Simulation summary

CdHgZnS3 (P3m1), (11-20) surface, 4.0 Å film by GGA-PBEsol => average nearest-neighbor distance 2.352 Å, slab thickness between the outermost nuclei 2.591 Å, minimum interatomic distance 2.243 Å
In3GaN4(010) surface (Cm), 5.2 Å slab by GGA-PBEsol => average nearest-neighbor distance 1.998 Å, slab thickness between the outermost nuclei 3.722 Å, minimum interatomic distance 1.856 Å
ZrVMnOs (F-43m), (110) surface, 6.6 Å film by GGA-PBE (remark: doubtful) => average nearest-neighbor distance 2.580 Å, slab thickness between the outermost nuclei 4.817 Å, minimum interatomic distance 2.496 Å
CdZn4Se5(100) surface (I-4m2), 4.0 Å slab by GGA-PBEsol => average nearest-neighbor distance 2.388 Å, slab thickness between the outermost nuclei 2.562 Å, minimum interatomic distance 2.363 Å
CaFe2P2, film with its surfaces parallel to the (101) planes, roughly 7 Å in thickness, outermost P sites occupied by Sb by GGA-PBE => average nearest-neighbor distance 2.406 Å, vertical distance between the top and bottom atoms 7.223 Å, nearest-neighbour separation between a substitutional atom and the host film 2.503 Å
ZrMoS4 (Pmma), nanosheet, 2-layer slab by PBE+D3(BJ) => average nearest-neighbor distance 2.446 Å, vertical distance between the top and bottom atoms 9.179 Å, average interlayer distance d 5.968 Å
MoSSe (P6_3mc), nanosheet, 1-layer-thick film by PBE+D3(BJ) => average nearest-neighbor distance 2.447 Å, vertical distance between the top and bottom atoms 3.245 Å, lattice parameter along the a axis 3.215 Å
HgZnS2(11-20) surface (P3m1), 3.9 Å slab by GGA-PBEsol => average nearest-neighbor distance 2.296 Å, slab thickness between the outermost nuclei 2.558 Å, minimum interatomic distance 2.244 Å
Sn3GeSe4 (Cm), nanosheet, 1-layer-thick film by rev-vdW-DF2 => average nearest-neighbor distance 2.754 Å, vertical distance between the top and bottom atoms 6.748 Å, lattice parameter along the a axis 7.166 Å, cell parameter along the b axis 7.179 Å
W6Mo(11-20) surface (R-3), 11.9 Å slab by GGA-PBE => average nearest-neighbor distance 2.648 Å, slab thickness between the outermost nuclei 10.67 Å, minimum interatomic distance 2.529 Å
HfSeTe (P3m1), nanosheet, 3-layer slab by PBE+D3(BJ) => average nearest-neighbor distance 2.737 Å, vertical distance between the top and bottom atoms 16.16 Å, average interlayer distance d 6.386 Å
NbSi2 (niobium disilicide), film with its surfaces parallel to the (0001) planes, roughly 13 Å in thickness, outermost Nb sites occupied by Hf by GGA-PBE => average nearest-neighbor distance 2.608 Å, vertical distance between the top and bottom atoms 11.30 Å, nearest-neighbour separation between a substitutional atom and the host film 2.705 Å
PtCu2Al2, film with its surfaces parallel to the (001) planes, thickness ≈ 13 Å, indexed as {110} in the underlying tetragonal cell, Ni substituted for the outermost Cu by GGA-PBE => average nearest-neighbor distance 2.475 Å, vertical distance between the top and bottom atoms 11.65 Å, nearest-neighbour separation between a substitutional atom and the host film 2.337 Å
Ti2ZnSn (Pmmm), (110) surface, 7.1 Å film by GGA-PBEsol => average nearest-neighbor distance 2.756 Å, slab thickness between the outermost nuclei 5.400 Å, minimum interatomic distance 2.721 Å
HfZrSi2(010) surface (P2_1/m), 5.7 Å slab by GGA-PBE => average nearest-neighbor distance 2.546 Å, slab thickness between the outermost nuclei 3.989 Å, minimum interatomic distance 2.417 Å
GaAlNAs(11-20) surface (P3m1), 5.3 Å slab by GGA-PBEsol => average nearest-neighbor distance 2.016 Å, slab thickness between the outermost nuclei 4.539 Å, minimum interatomic distance 1.830 Å
AuTlSe2(100) surface (I-4m2), 3.7 Å slab by r²SCAN => average nearest-neighbor distance 2.543 Å, slab thickness between the outermost nuclei 2.143 Å, minimum interatomic distance 2.372 Å
Nb3Te4 (P63/m), (0001) surface, 3.6 Å film by GGA-PBEsol => average nearest-neighbor distance 2.715 Å, slab thickness between the outermost nuclei 5.142 Å, minimum interatomic distance 2.710 Å
2H-tin(IV) sulfide, nanosheet, 3-layer slab by PBE+D3(BJ) => average nearest-neighbor distance 2.584 Å, vertical distance between the top and bottom atoms 14.62 Å, average interlayer distance d 5.826 Å
L10 iron palladium(110) surface, 7.6 Å slab by GGA-PBEsol => average nearest-neighbor distance 2.561 Å, slab thickness between the outermost nuclei 5.683 Å, minimum interatomic distance 2.536 Å
InGaSbAs(11-20) surface (R3m), 8.6 Å slab by GGA-PBEsol => average nearest-neighbor distance 2.538 Å, slab thickness between the outermost nuclei 7.107 Å, minimum interatomic distance 2.423 Å
Ni2GeSi(010) surface (Pmc2_1), 5.6 Å slab by GGA-PBEsol => average nearest-neighbor distance 2.260 Å, slab thickness between the outermost nuclei 4.154 Å, minimum interatomic distance 2.218 Å
AlSb (aluminum antimonide) (I-4m2), (100) surface, 13.7 Å slab by GGA-PBE => average nearest-neighbor distance 2.798 Å, slab thickness between the outermost nuclei 11.07 Å, minimum interatomic distance 2.753 Å
TiMoC(100) surface (I-4m2), 8.5 Å slab by GGA-PBE => average nearest-neighbor distance 2.046 Å, slab thickness between the outermost nuclei 6.645 Å, minimum interatomic distance 1.995 Å
MgZnF4 (Cmmm), (100) surface, 16.8 Å film by GGA-PBE => average nearest-neighbor distance 2.006 Å, slab thickness between the outermost nuclei 16.02 Å, minimum interatomic distance 1.916 Å
NiFe, film with its surfaces parallel to the (110) planes, approximately 9 Å thick, {100} in cubic notation, with copper replacing the outermost iron by GGA-PBE => average nearest-neighbor distance 2.479 Å, vertical distance between the top and bottom atoms 7.212 Å, nearest-neighbour separation between a substitutional atom and the host film 2.525 Å
TiSi (Cmmm), (010) surface, 6.1 Å film by DFT-LDA => average nearest-neighbor distance 2.601 Å, slab thickness between the outermost nuclei 4.069 Å, minimum interatomic distance 2.600 Å
PtNiCuAl2 (P3m1), (11-20) surface, 4.1 Å film by GGA-PBEsol => average nearest-neighbor distance 2.406 Å, slab thickness between the outermost nuclei 2.349 Å, minimum interatomic distance 2.366 Å
Mg3Sn(111) surface (Pm-3m), 5.1 Å slab by GGA-PBEsol => average nearest-neighbor distance 3.098 Å, slab thickness between the outermost nuclei 2.623 Å, minimum interatomic distance 3.098 Å
CuCoAl2 (P4/mmm), (110) surface, 4.0 Å film by DFT-LDA => average nearest-neighbor distance 2.447 Å, slab thickness between the outermost nuclei 2.065 Å, minimum interatomic distance 2.417 Å
kesterite Ag2ZnSiSe4(100) surface, 9.0 Å slab by GGA-PBE => average nearest-neighbor distance 2.369 Å, slab thickness between the outermost nuclei 9.345 Å, minimum interatomic distance 2.216 Å
ZrSnN2Cl2 (C2/m), nanosheet, 1-layer-thick film by PBE+D3(BJ) => average nearest-neighbor distance 2.312 Å, vertical distance between the top and bottom atoms 6.477 Å, lattice parameter along the a axis 3.500 Å, cell parameter along the b axis 6.340 Å